crystal	symmetry	case	functional	result
Zr<sub>3</sub>P	Pnma, orthorhombic	(0 0 1) face	PBEsol	work function 3.70 eV
Au (001)/delafossite-structured CuAlO<sub>2</sub> (01−12)	-	-	r2SCAN+rVV10 with HSE06 band edges	n-type Schottky barrier 1.99 eV
Nb<sub>6</sub>SnC<sub>2</sub>P<sub>3</sub>	P-6m2, hexagonal	-	r2SCAN	density 7.22 g/cm3; energy relative to competing phases 9 meV per atom; crystal binding energy relative to isolated atoms 6.44 eV/atom; total DOS at the Fermi energy 0.35 per eV per atom
P63/mmc Ti(0001) on Fm-3m Rb2O(111)	-	-	r2SCAN+rVV10	shortest interatomic distance across the interface 3.76 Å; interface dipole 3.14 eV
hexagonal YCu<sub>5</sub> (0001) grown on cubic HfB<sub>12</sub> (111)	-	-	r2SCAN+rVV10	shortest interatomic distance across the interface 2.23 Å
cubic BaSe (100) grown on tetragonal MnF<sub>2</sub> (100), fit 2	-	-	r2SCAN+rVV10	interfacial work of separation 0.533 J m⁻²; shortest interatomic distance across the interface 2.69 Å; interface dipole -1.33 eV
interface of Al<sub>0.875</sub>Ga<sub>0.125</sub>N with AlN, strained to AlN (10−10)	-	-	HSE06 with spin–orbit coupling	conduction band lineup (second layer measured from the first layer) 0.234 eV; calculated energy gap of the first layer 5.30 eV; calculated energy gap of the second layer 5.64 eV
cubic Ag (110) grown on cubic BaZrO<sub>3</sub> (100), fit 2	-	-	r2SCAN+rVV10	shortest interatomic distance across the interface 2.37 Å; interface dipole 1.25 eV